First-principles data

Compound & Symmetry & Method & Result \\
\hline
AlNi$_2$Ti$_2$ & P4$_2$/mnm, #136 & r2SCAN & ε$_2$^inter(0.5 eV) 58; ε$_2$^inter(0.75 eV) 46; ε$_2$^inter(1 eV) 52; ε$_2$^inter(1.25 eV) 37; ε$_2$^inter(1.5 eV) 30; ε$_2$^inter(2 eV) 28 \\
RbFrSO$_4$ & P3m1, #156 & r2SCAN & splitting of the top two valence bands 0.00 eV \\